Calculated properties

| Compound | Case | Functional | Remark | Result |
|---|---|---|---|---|
| 6-cation-layer rutile (P42/mnm) TiO$_2$(110) slab in vacuum | 2×1 supercell, non-passivated, 1 Mg_Ti and 1 V_O in each 38 Å² cell, dopants placed in the outermost cation layer | r²SCAN on r²SCAN+rVV10 geometries | not checked against measurements | solution energy (taking up rock-salt MgO and giving off rutile TiO2) 1.120 eV per Mg; change in the vacuum level difference across the slab relative to the undoped slab (surface closer to the dopants minus surface farther away) -0.57 eV |
| freestanding (001)-oriented monoclinic HfO$_2$ (P21/c) thin film with a thickness of 6 cation layers | 2×1 surface cell, unpassivated surfaces, 1 Mg_Hf and 1 V_O per 53 Å² supercell, dopants in the central layers of the slab | PBEsol on r²SCAN+rVV10 geometries | not checked against measurements | Mg doping energy relative to NaCl-structure MgO as reactant and monoclinic HfO$_2$ as product 1.940 eV per Mg; absolute change on doping in the vacuum-level difference between the two faces 0.59 eV |